Computed values

- amorphous Zr45La23Ta18Hf14 oxide: r2SCAN with HSE06's shift (remark: a learned potential made the glass) theoretical optical band gap (Tauc) 5.071 eV, refractive index n at λ = 633 nm 2.116
- non-crystalline aluminum silicon oxynitride (Si/(Al+Si) = 0.5, N/(N+O) = 0.19): r2SCAN with HSE06's shift (remark: a learned potential made the glass) theoretical optical band gap (Tauc) 5.606 eV, refractive index n at λ = 633 nm 1.684
- non-crystalline Ti0.73Ta0.14Zn0.13O1.94: r2SCAN with HSE06's shift (remark: a learned potential made the glass) theoretical optical band gap (Tauc) 4.097 eV, refractive index n at λ = 633 nm 2.330
- non-crystalline Si0.21Sb0.17Te0.62: r2SCAN with HSE06's shift (remark: a learned potential made the glass; this method failed a lab check: Tauc gap, between like materials) theoretical optical band gap (Tauc) 1.002 eV
- non-crystalline Ta0.6La0.29Si0.06Hf0.05O2.155: r2SCAN with HSE06's shift (remark: a learned potential made the glass) theoretical optical band gap (Tauc) 4.852 eV, refractive index n at λ = 633 nm 2.062
- amorphous Si28Se72: r2SCAN with HSE06's shift (remark: a learned potential made the glass; this method failed a lab check: Tauc gap, between like materials) theoretical optical band gap (Tauc) 2.284 eV
- non-crystalline Ge0.4Te0.12Se0.19S0.29: r2SCAN with HSE06's shift (remark: a learned potential made the glass; this method failed a lab check: Tauc gap, between like materials) theoretical optical band gap (Tauc) 1.183 eV
- non-crystalline aluminum barium boron oxynitride (Ba/(Al+Ba+B) = 0.15, B/(Al+Ba+B) = 0.08, N/(N+O) = 0.35): r2SCAN with HSE06's shift (remark: a learned potential made the glass) theoretical optical band gap (Tauc) 4.416 eV, refractive index n at λ = 633 nm 1.834
- amorphous As45Ge21Se34: r2SCAN with HSE06's shift (remark: a learned potential made the glass; this method failed a lab check: Tauc gap, between like materials) theoretical optical band gap (Tauc) 1.061 eV
- non-crystalline As0.4Te0.45Se0.15: r2SCAN with HSE06's shift (remark: a learned potential made the glass; this method failed a lab check: Tauc gap, between like materials) theoretical optical band gap (Tauc) 0.838 eV
- amorphous Hf76Si24 oxide: r2SCAN with HSE06's shift (remark: a learned potential made the glass) theoretical optical band gap (Tauc) 5.710 eV, refractive index n at λ = 633 nm 1.950
- non-crystalline Nb0.57Bi0.33Ti0.1O2.12: r2SCAN with HSE06's shift (remark: a learned potential made the glass) theoretical optical band gap (Tauc) 3.752 eV, refractive index n at λ = 633 nm 2.275
- amorphous Hf65Si22Y13 oxide: r2SCAN with HSE06's shift (remark: a learned potential made the glass) theoretical optical band gap (Tauc) 5.609 eV, refractive index n at λ = 633 nm 1.951
- amorphous Hf60Y40 oxide: r2SCAN with HSE06's shift (remark: a learned potential made the glass) theoretical optical band gap (Tauc) 5.497 eV, refractive index n at λ = 633 nm 2.041
- amorphous Zr48Si26Hf17La9 oxide: r2SCAN with HSE06's shift (remark: a learned potential made the glass) theoretical optical band gap (Tauc) 5.414 eV, refractive index n at λ = 633 nm 1.981
- non-crystalline Ge0.26Sb0.21Te0.23Se0.3: r2SCAN with HSE06's shift (remark: a learned potential made the glass; this method failed a lab check: Tauc gap, between like materials) theoretical optical band gap (Tauc) 0.719 eV
- amorphous Al25Zn9Te66 oxide: r2SCAN with HSE06's shift (remark: a learned potential made the glass) theoretical optical band gap (Tauc) 3.722 eV, refractive index n at λ = 633 nm 2.032
- non-crystalline Hf0.55Nb0.4Zr0.05O2.2: r2SCAN with HSE06's shift (remark: a learned potential made the glass) theoretical optical band gap (Tauc) 4.289 eV, refractive index n at λ = 633 nm 2.189
- non-crystalline silicon barium boron aluminum oxynitride (Ba/(Si+Ba+B+Al) = 0.19, B/(Si+Ba+B+Al) = 0.13, Al/(Si+Ba+B+Al) = 0.12, N/(N+O) = 0.46): r2SCAN with HSE06's shift (remark: a learned potential made the glass) theoretical optical band gap (Tauc) 4.650 eV, refractive index n at λ = 633 nm 1.774
- non-crystalline In0.06Ge0.06Sb0.23Te0.65: r2SCAN with HSE06's shift (remark: a learned potential made the glass; this method failed a lab check: Tauc gap, between like materials) theoretical optical band gap (Tauc) 0.695 eV
- amorphous Si58Ca34Al8 oxynitride with 32% N: r2SCAN with HSE06's shift (remark: a learned potential made the glass) theoretical optical band gap (Tauc) 5.179 eV, refractive index n at λ = 633 nm 1.765
- amorphous Hf57Si34Sc9 oxide: r2SCAN with HSE06's shift (remark: a learned potential made the glass) theoretical optical band gap (Tauc) 5.763 eV, refractive index n at λ = 633 nm 1.907
- non-crystalline Si0.9Ge0.1O2: r2SCAN with HSE06's shift (remark: a learned potential made the glass) theoretical optical band gap (Tauc) 6.733 eV, refractive index n at λ = 633 nm 1.463
- amorphous Si54B21Al16Y9 oxynitride with 47% N: r2SCAN with HSE06's shift (remark: a learned potential made the glass) theoretical optical band gap (Tauc) 4.735 eV, refractive index n at λ = 633 nm 1.812